DFT results

Task: estimate the DFT-PBEsol result for ordered Ba₀.₅Sr₀.₅Ga₂O₄ [P-31m].
Answer: lowest Γ-point phonon frequency excluding acoustic modes (imaginary reported as negative) -80.87 cm⁻¹, direction-averaged optical dielectric constant 3.552, mean long-wavelength refractive index 1.885 and signed birefringence (nε − nω) -0.070

Task: estimate the PET-OMAD-S (machine-learned potential) result for LaYGaAl [F-43m].
Answer: lowest Γ-point phonon frequency excluding acoustic modes (imaginary reported as negative) 130.5 cm⁻¹

Task: estimate the PET-OMat-S (machine-learned potential) result for B₂PAs [Pmc2₁] ((001)-plane biaxial strain: +2.4%).
Answer: lowest Γ-point phonon frequency excluding acoustic modes (imaginary reported as negative) 139.9 cm⁻¹

Task: estimate the DFT-HSE06 result for BaSiN₂ [I-42d].
Answer: lowest Γ-point phonon frequency excluding acoustic modes (imaginary reported as negative) 87.63 cm⁻¹

Q: What does DFT-HSE06 give for AuAg [P-6m2]?
A: The lowest Γ-point phonon frequency excluding acoustic modes (imaginary reported as negative) is 103.8 cm⁻¹.

Q: What does vdW-DF-C09 give for SrMg2H6 [P-31m]?
A: The lowest Γ-point phonon frequency excluding acoustic modes (imaginary reported as negative) is 71.79 cm⁻¹.

Task: estimate the PET-MAD-S 1.6 (machine-learned potential) result for chalcopyrite copper indium sulfide (under biaxial strain of -3% in the (100) plane, other dimensions fixed).
Answer: lowest Γ-point phonon frequency excluding acoustic modes (imaginary reported as negative) 52.51 cm⁻¹

Q: What does DFT-PBEsol give for M-yttrium tantalate [C2/c] ([100] axis strained uniaxially by +3%)?
A: The lowest Γ-point phonon frequency excluding acoustic modes (imaginary reported as negative) is 100.2 cm⁻¹.

Task: estimate the DFT-PBEsol result for ordered AlSb₀.₅As₀.₅ [P4/mmm] ([110] axis strained uniaxially by +1.2%).
Answer: lowest Γ-point phonon frequency excluding acoustic modes (imaginary reported as negative) -66.60 cm⁻¹

Q: What does SevenNet-0 (machine-learned potential) give for ordered CaTe₀.₆S₀.₂Se₀.₂ [Cm] (keeping the Sr₅Te₃SSe lattice)?
A: The lowest Γ-point phonon frequency excluding acoustic modes (imaginary reported as negative) is 16.50 cm⁻¹.

Q: What does DFT-r2SCAN give for cobalt diboride [P6₃/mmc]?
A: The lowest Γ-point phonon frequency excluding acoustic modes (imaginary reported as negative) is 255.2 cm⁻¹.

Task: estimate the DFT-r2SCAN result for AgCuInGaTe₄ [I-4].
Answer: lowest Γ-point phonon frequency excluding acoustic modes (imaginary reported as negative) 40.26 cm⁻¹